DFT results

compound, symmetry, system, theory, remark, result, lab value
Mn4N, Pm-3m, -1.5% biaxial strain in the (110) plane, PBEsol, doubtful, density 7.886 g/cm3; average distance from each atom to its closest neighbor 1.977 angstrom; smallest first-neighbour distance of manganese 1.817 angstrom; maximum distance from Mn to its first-shell neighbors 2.636 angstrom; strain component in the direction normal to (110) 1.052 %, unstrained Mn4N (Pm-3m): density 6.76 g/cm³ (X-ray)
orthorhombic HfBr2Cl, "Amm2, orthorhombic", -, HSE06+D3, -, density 4.983 g/cm3; average distance from each atom to its closest neighbor 2.590 angstrom; length of lattice vector a 6.119 angstrom; b-axis lattice constant 11.77 angstrom; lattice parameter c 6.918 angstrom; mean distance d_avg of the 8 nearest atoms from the Hf site 2.721 angstrom, -
triclinic C16H16N2S4, "P-1, triclinic", -, r²SCAN+D3(BJ), -, density 1.509 g/cm3; average distance from each atom to its closest neighbor 1.201 angstrom; length of lattice vector a 5.936 angstrom; b-axis lattice constant 7.963 angstrom; lattice parameter c 9.137 angstrom; mean radius of the first coordination shell around the sulfur site 1.727 angstrom, -
tetragonal MgSn4Se5, "I4/m, tetragonal", -, r²SCAN, -, density 5.605 g/cm3; average distance from each atom to its closest neighbor 2.798 angstrom; length of lattice vector a 9.397 angstrom; lattice parameter c 5.998 angstrom; mean distance d_avg of the 6 nearest atoms from the Se site 2.985 angstrom, -
triclinic MgY2Zn2Cd2, "P-1, triclinic", P-1 atomic arrangement with 43% mixed pairs, r²SCAN, -, density 5.984 g/cm3; average distance from each atom to its closest neighbor 2.766 angstrom; length of lattice vector a 5.772 angstrom; b-axis lattice constant 7.469 angstrom; lattice parameter c 8.071 angstrom, -
BC8 Si, -, +3.6% [001] uniaxial strain, r²SCAN, -, density 2.479 g/cm3; average distance from each atom to its closest neighbor 2.326 angstrom; smallest first-neighbour distance of silicon 2.326 angstrom; maximum distance from Si to its first-shell neighbors 2.439 angstrom; average strain perpendicular to the loading direction -0.550 %, "Si (Si-III (gamma), cubic, Ia-3): density 2.559 g/cm³ (metastable, after pressure release)"
PtAl4Sn, P4/mmm, -, r²SCAN, -, density 5.916 g/cm3; average distance from each atom to its closest neighbor 2.590 angstrom; length of lattice vector a 4.254 angstrom; lattice parameter c 6.542 angstrom; mean distance d_avg of the 8 nearest atoms from the Sn site 2.840 angstrom, -
cubic CSe2, "Pa-3, cubic", under 0.5 GPa, HSE06+D3, -, density 3.028 g/cm3; average distance from each atom to its closest neighbor 1.686 angstrom; minimum pair distance r_min around C sites 1.686 angstrom, -
monoclinic In2AlBN4, "Pm, monoclinic", -, r²SCAN, -, density 5.862 g/cm3; average distance from each atom to its closest neighbor 1.799 angstrom; length of lattice vector a 5.018 angstrom; b-axis lattice constant 3.198 angstrom; lattice parameter c 5.711 angstrom; angle between the a and c axes of the conventional cell 91.53 °, -
LiScHfCoCu2Al3, Pm, -, r²SCAN, -, density 6.043 g/cm3; average distance from each atom to its closest neighbor 2.551 angstrom; length of lattice vector a 7.108 angstrom; b-axis lattice constant 3.057 angstrom; lattice parameter c 7.150 angstrom; angle between the a and c axes of the conventional cell 118.4 °, -
TiMo2TaTe8, P-6m2, -, r²SCAN+rVV10, -, density 7.443 g/cm3; average distance from each atom to its closest neighbor 2.758 angstrom; length of lattice vector a 3.633 angstrom; lattice parameter c 28.14 angstrom; mean distance d_avg of the 3 nearest atoms from the Te site 2.758 angstrom, -
tetragonal ordered Mg0.5Cd0.5Ag, "P4/mmm, tetragonal", -, r²SCAN, -, density 7.962 g/cm3; average distance from each atom to its closest neighbor 2.882 angstrom; length of lattice vector a 4.603 angstrom; lattice parameter c 3.469 angstrom; mean distance d_avg of the 12 nearest atoms from the Cd site 3.006 angstrom, -